Computed values

GeS₂ (#122), start: r²SCAN; GW (G0W0 from r2SCAN); theoretical band gap: 4.99 eV [expt.: GeS2 (phase not stated): band gap = 3.4 eV]